| compound | symmetry | case | functional | result | lab value |
|---|---|---|---|---|---|
| Cs2AgBr3 | Pnma | - | HSE06 | calculated Eg (direct) 4.10 eV; calculated Eg (with SOC) 4.01 eV | - |
| Tb5NiBi2 | Pnma | (001) surface | r2SCAN | surface energy 0.80 J m⁻² | - |
| LaPdSbO | P4/nmm | (102) surface, slab: large | RPBE | *CO adsorption energy ΔE from RPBE -0.61 eV | - |
| CsSr3Nb8O16 | P-1 | - | r2SCAN | average volume per atom 14.1 Å³ per atom | - |
| SrAl2Si3S10 | P4/mcc | - | r2SCAN+rVV10 | mean specific surface energy of the Wulff polyhedron 0.42 J m⁻²; flatness of the Wulff construction 1; particle elongation (Gibbs–Wulff construction) 2.69; formation energy of a 5 nm nanoparticle -1.039 eV atom⁻¹ | - |
| Zr2Nb3AlGeSi2 | P41 | - | r2SCAN | density 6.59 g/cm3; signed distance to the hull of all other phases (positive above) 9 meV per atom; crystal binding energy relative to isolated atoms 6.06 eV atom⁻¹; DOS at EF 0.20 per eV per atom | - |
| Si2P2H7 | P-1 | - | r2SCAN | average volume per atom 15.6 Å³ per atom | - |
| Ba12MoSn4P11 | P1 | - | r2SCANh | calculated VBM–CBM gap 0.78 eV | - |
| Zn3BeS4 | Pmn21 | - | r2SCAN+rVV10 | average volume per atom 18.0 Å³ per atom | - |
| CuMgHfNb7O21 | P1 | - | r2SCAN | density 6.07 g/cm3; crystal binding energy relative to isolated atoms 6.61 eV atom⁻¹ | - |
| ordered AgSn0.25Ge0.75PH3I2Br | P1 | - | HSE06 | calculated VBM–CBM gap 2.40 eV | - |
| OsSi23O48 | C2/m | - | r2SCAN0 | density 4.77 g/cm3; signed distance to the hull of all other phases (positive above) 146 meV per atom | - |
| Mg3Mo2Al18 | Fd-3m | - | r2SCAN, from the Fermi surface | direction-averaged plasma frequency 1.85 eV | - |
| W4Mo5Se6S36 | P3 | start: r²SCAN | G0W0 from r2SCAN | smallest vertical quasi-particle gap at the G₀W₀ level with an r²SCAN reference 2.48 eV; r2SCAN-based G0W0 direct–fundamental gap difference 0.00 eV | - |
| BaThO3 | Pnma | - | r2SCAN+rVV10 | density 7.66 g/cm3; signed distance to the hull of all other phases (positive above) 16 meV per atom; crystal binding energy relative to isolated atoms 7.10 eV atom⁻¹ | BaThO3 (perovskite type): density 7.68 g/cm³ (X-ray cell volume) |
| Ir5Ge3 | R-3m | - | r2SCAN | density 15.83 g/cm3; signed distance to the hull of all other phases (positive above) 118 meV per atom; crystal binding energy relative to isolated atoms 6.04 eV atom⁻¹; DOS at EF 0.34 per eV per atom | - |
| ZrFeSn | F-43m | - | r2SCAN | density 7.15 g/cm3; crystal binding energy relative to isolated atoms 4.75 eV atom⁻¹; DOS at EF 0.293 per eV per atom | - |
| CuBe3AlO5 (11-20) | R3m | - | r2SCAN | surface energy 1.47 J m⁻² | - |
| Ti4Co9Al3 | P4/mmm | - | r2SCAN | density 6.80 g/cm3; signed distance to the hull of all other phases (positive above) 24 meV per atom; crystal binding energy relative to isolated atoms 4.98 eV atom⁻¹; DOS at EF 0.43 per eV per atom | - |
| FeNi7N | Pmma | - | r2SCAN | calculated VBM–CBM gap 0.00 eV | - |
| CsPtGa4Si2 | P4/mmm | - | r2SCAN | G 22 GPa; modulus of elasticity 56 GPa | - |
| Zr8Rh4B19 | P-3m1 | neutral Zr vacancy | r2SCAN | change in net magnetic moment per vacancy 0.00 μB | - |
| Nb3PdPt6Au2 | Cm | - | r2SCAN | average volume per atom 16.0 Å³ per atom | - |
| NaGdI4 | P2/m | - | HSE06 | calculated Eg (direct) 3.41 eV | - |